formula  symmetry  case  theory  remark  result
BN  F-43m  interstitial B, net spin 1 μB at charge 0 and 0 μB at charge -1  DD-r2SCAN + one-dimensional multiphonon theory with HSE06 coupling  such values missed their lab check badly, and real capture can be far faster  direct MPE electron capture cross section at 300 K (initial charge 0) 4.3e-20 cm²
α-cristobalite SiO2(101) with 4.9 single silanols per nm²  -  reaction In-O-H* + InMe3 → In-O-InMe2* + CH4 (next cycle's ligand exchange; following O-H* + InMe3 → O-InMe2* + CH4 and then O-InMe2* + H2O → O-InMe(OH)* + CH4 and then O-InMe(OH)* + H2O → O-In(OH)2* + CH4; the grafted In is bonded to one O and one OH of the surface), 1.63 nm² cell  transition-state theory on HSE06-D3(BJ)//r2SCAN+rVV10  r2SCAN+rVV10 missed its lab check on barriers; the reference surface relaxed to a lower form; the starting fragment isn't quite the equation's  base-10 logarithm of the forward reaction rate constant (s⁻¹) from the adsorbed complex at 300 °C 5.8; base-10 logarithm of the forward reaction rate constant (s⁻¹) from the adsorbed complex at 400 °C 6.7